First-principles data

- PbBiO2F (space group P21/m): SevenNet-l3i5 (machine-learned potential) bulk modulus B$_0$ 48 GPa